DFT results

r2SCAN, of the electrons alone, at long wavelengths gives AgSb2Se3Cl [P21/m] an optical anisotropy Δn of 1.264 and a real part of the refractive index of 3.774.
r2SCAN, of the electrons alone, at long wavelengths predicts that monoclinic sodium yttrium silver selenide NaY$_{2}$AgSe$_{4}$ [P2/m, No. 10] has an optical anisotropy Δn of 0.166 and a real part of the refractive index of 2.564.
r2SCAN, of the electrons alone, at long wavelengths predicts that orthorhombic rubidium nickel selenide Rb$_{2}$Ni$_{3}$Se$_{4}$ [Fmmm, No. 69] has an optical anisotropy Δn of 0.595 and a real part of the refractive index of 2.687.
r2SCAN, of the electrons alone, at long wavelengths gives monoclinic Zn$_{2}$(NH$_{2}$)F$_{3}$ [C2, No. 5] an optical anisotropy Δn of 0.061 and a real part of the refractive index of 1.642.
r2SCAN, of the electrons alone, at long wavelengths gives BiInTe3 [R-3m] an optical anisotropy Δn of 0.474 and a real part of the refractive index of 4.474.
HSE06, of the electrons alone, at long wavelengths gives rhombohedral barium mercury oxide BaHgO$_{2}$ [R$\bar{3}$m, No. 166] an optical anisotropy Δn of 0.254 and a real part of the refractive index of 1.789.
HSE06, of the electrons alone, at long wavelengths predicts that trigonal cesium tin fluoride Cs$_{2}$SnF$_{6}$ [P$\bar{3}$m1, No. 164] has an optical anisotropy Δn of 0.019 and a real part of the refractive index of 1.450.
HSE06, of the electrons alone, at long wavelengths predicts that KBiO2 [C2/c] has an optical anisotropy Δn of 0.294 and a real part of the refractive index of 1.899.
r2SCAN, of the electrons alone, at long wavelengths gives tetragonal radium hafnium sulfide RaHfS$_{3}$ [I4/mcm, No. 140] an optical anisotropy Δn of 0.017 and a real part of the refractive index of 2.787.
r2SCAN, of the electrons alone predicts that trigonal BiSI [P3m1, No. 156] has an optical anisotropy Δn of 0.738 and a real part of the refractive index of 2.891.
r2SCAN, of the electrons alone, at long wavelengths predicts that rhombohedral potassium palladium sulfide KPd$_{2}$S$_{3}$ [R$\bar{3}$m, No. 166] has an optical anisotropy Δn of 1.295.
r2SCAN, of the electrons alone, at long wavelengths predicts that rhombohedral perovskite RbGeI$_{3}$ has an optical anisotropy Δn of 0.002 and a real part of the refractive index of 2.672.
HSE06, of the electrons alone, at long wavelengths predicts that zircon-type ScPO$_{4}$ [I4$_{1}$/amd, No. 141] has an optical anisotropy Δn of 0.121 and a real part of the refractive index of 1.824.
r2SCAN, of the electrons alone, at long wavelengths predicts that monoclinic NbO$_{2}$Cl [P2$_{1}$/m, No. 11] has an optical anisotropy Δn of 0.299 and a real part of the refractive index of 2.226.
r2SCAN, of the electrons alone, at long wavelengths predicts that monoclinic SrCaIBr$_{3}$ [P2$_{1}$, No. 4] has an optical anisotropy Δn of 0.019 and a real part of the refractive index of 1.869.
r2SCAN, of the electrons alone, at long wavelengths predicts that orthorhombic Ba$_{3}$Br$_{5}$F [Amm2, No. 38] has an optical anisotropy Δn of 0.036 and a real part of the refractive index of 1.854.
r2SCAN, of the electrons alone gives orthorhombic SiNCl [Pmmn, No. 59] an optical anisotropy Δn of 0.191 and a real part of the refractive index of 1.980.
HSE06, of the electrons alone, at long wavelengths gives cubic potassium thallium indium fluoride KTl$_{2}$InF$_{6}$ [Fm$\bar{3}$m, No. 225] an optical anisotropy Δn of 0.000 and a real part of the refractive index of 1.570.
r2SCAN, of the electrons alone, at long wavelengths gives NaScS2 [R3m] an optical anisotropy Δn of 0.383 and a real part of the refractive index of 2.339.
HSE06, of the electrons alone, at long wavelengths predicts that rhombohedral lithium titanium tungsten oxide Li$_{2}$TiWO$_{6}$ [R3, No. 146] has an optical anisotropy Δn of 0.368 and a real part of the refractive index of 2.000.
r2SCAN, of the electrons alone, at long wavelengths gives orthorhombic HoO(IO$_{3}$) [Pca2$_{1}$, No. 29] an optical anisotropy Δn of 0.122 and a real part of the refractive index of 2.083.
r2SCAN, of the electrons alone, at long wavelengths predicts that rhombohedral WP$_{2}$H [R$\bar{3}$m, No. 166] has an optical anisotropy Δn of 1.858 and a real part of the refractive index of 4.015.
r2SCAN, of the electrons alone predicts that orthorhombic BiSbS$_{2}$I$_{2}$ [Pmn2$_{1}$, No. 31] has an optical anisotropy Δn of 0.791 and a real part of the refractive index of 2.979.
HSE06, of the electrons alone, at long wavelengths gives orthorhombic cesium niobium tungsten oxide CsNbWO$_{6}$ [Imma, No. 74] an optical anisotropy Δn of 0.013 and a real part of the refractive index of 2.179.
r2SCAN, of the electrons alone, at long wavelengths predicts that monoclinic NaOH·2H$_{2}$O [Cm, No. 8] has an optical anisotropy Δn of 0.099 and a real part of the refractive index of 1.491. In the lab, NaOH(H2O)2 (phase not stated) shows a refractive index of 1.47 (at 589 nm, middle principal value).
r2SCAN, of the electrons alone, at long wavelengths predicts that orthorhombic copper scandium sulfide CuScS$_{2}$ [Pnma, No. 62] has an optical anisotropy Δn of 0.221 and a real part of the refractive index of 2.996.
r2SCAN, of the electrons alone predicts that monoclinic TlIBrF [P2$_{1}$/m, No. 11] has an optical anisotropy Δn of 0.562 and a real part of the refractive index of 2.110.
r2SCAN, of the electrons alone, at long wavelengths gives monoclinic Ca(ClO$_{2}$)$_{2}$ [C2/m, No. 12] an optical anisotropy Δn of 0.350 and a real part of the refractive index of 1.806.
r2SCAN, of the electrons alone, at long wavelengths gives monoclinic K$_{2}$MoO$_{3}$Se [C2/m, No. 12] an optical anisotropy Δn of 0.194 and a real part of the refractive index of 1.777.
r2SCAN, of the electrons alone, at long wavelengths gives Al(N3)Cl2 [C2/m] an optical anisotropy Δn of 0.212 and a real part of the refractive index of 1.680.
r2SCAN, of the electrons alone gives elpasolite Cs2NaLaBr6 [Fm-3m] an optical anisotropy Δn of 0.000 and a real part of the refractive index of 1.707.
r2SCAN, of the electrons alone, at long wavelengths predicts that Ca2(CN2)I2 [C2/m] has an optical anisotropy Δn of 0.183 and a real part of the refractive index of 1.856.